DFT results

crystal  space group  method  crystallographic density D_x [g cm⁻³]  signed distance to the hull of all other phases (positive above) [meV per atom]  atomization energy per atom [eV per atom]
KTl  Cmce  r2SCAN  5.04  -16  1.65